[HISS] an interstitial O2 molecule in amorphous In-Zn oxide (In:Zn = 2:1) (remark: a learned potential made the glass; not checked against measurements, and a related check on crystals missed): standard deviation over sites beside voids of the transition level (0/-1) = 0.30 eV
[ωB97M-V/SMD//B3LYP-D4] intermediate in the aqueous oxidation of the Ge-Ge bond of Ge(GeH3)2(OH)-GeH3 (a cluster model of germanium) by H2O2 with F⁻, 3 further explicit waters, etchant at 1 mol/L, its parts already together, multistep oxidation; at this point: adduct: Ge-Ge Wiberg bond order (bond to the leaving group) = 0.95, intrinsic atomic orbital charge on the central Ge = 0.46 e, intrinsic atomic orbital charge on the leaving Ge = 0.26 e
[PBEsol on r²SCAN+rVV10 geometries] zero-bias junction of w-Al₀.₆₇Sc₀.₃₃N(0001) with Ti-terminated TiN(111) on both sides, 8 cation planes thick, ordered alloy with zigzag chains of the rarer cation, rock-salt TiN strained to fit the film, abrupt single-domain model, with Sc in place of all the outermost cations at its top interface, at the top electrode (remark: the same calculation in r2SCAN+rVV10 missed its lab check; the electrode is strained by up to 5.6%; carriers spilled into the film in r2SCAN+rVV10, so barriers and fields reflect a pinned band edge, not the interface; includes any change in the interface's bonding): change in the electron barrier on polarization switching (pointing away from the electrode minus toward it) = -1.76 eV
[HSE06-D3(BJ)//r²SCAN+rVV10] (2×1)-reconstructed Si(100) carrying one Cl on every dimer atom, etch step (*Ge)2(*GeCl)SiCl + Cl(g) → (*Ge)(*GeCl)SiCl2 + *Ge• (Cl• breaking the Si-Ge back bond, from the Si side; Ge in place of three of the site's Si neighbours), periodic surface cell, 1.18 nm² in area (remark: this method missed its lab check on barriers; its electronic state is in doubt; semilocal DFT tends to lower or remove radicals' barriers; the saddle covers only part of the step; the saddle may be that of another motion; without the halogen atom's spin-orbit coupling): transition-state energy (relative to the separated reactants) = -0.73 eV
[DFT-r2SCAN] Ti-doped α-Ga₂O₃ (space group R-3c), 1.56% Ti on the Ga sublattice, 6.5×10²⁰ cm⁻³, periodic neutral dopants, r2SCAN lattice of the undoped material, dopant site symmetry 1, SOC not included (remark: the same calculation in HSE06 missed its lab check; another form is close in energy, and other methods may prefer it; dopant states pin the Fermi level, so the carrier count is an estimate): Fermi level above the valence band edge = 3.821 eV
[rev-vdW-DF2] N_ad on the (100) face of Rh, least strongly bound atom of the N adlayer (5.2 nm⁻², 3 per cell), lowest-energy site, other adatoms remaining on the surface: largest displacement of a host atom (in the cell, from all its N atoms together) = 0.15 Å, strain energy of the host lattice (in the cell, from all its N atoms together) = 0.61 eV
[r²SCAN with half a core hole] amorphous indium zinc oxide with an atomic In:Zn ratio of 1:5, O atom (neighbours Zn at 1.93 Å (which has 4 O), Zn at 2.00 Å (4 O), In at 2.10 Å (5 O), Zn at 2.16 Å (5 O); 2.53 Å from the defect) at an O vacancy (charge +2; the missing O was bonded to 3 In and 2 Zn; nearest metals In at 2.5 Å, In at 2.5 Å, Zn at 2.5 Å, In at 2.6 Å and Zn at 2.7 Å) (remark: such values missed their lab check; a learned potential made the glass): shift of the onset of the O K-edge absorption (relative to the same atom without the defect) = -0.70 eV, shift of the centroid of the O K-edge absorption (relative to the same atom without the defect) = -0.25 eV
[harmonic transition-state theory on rev-vdW-DF2] the reaction PtF6* + Zn* → PtF5* + ZnF* on Pt(111) (remark: this method missed its lab check on barriers; a lower minimum than the products' lies just after the saddle; no saddle was found on the path): log10 of the backward rate constant in s⁻¹ (300 °C, per site at unit coverages) = -0.9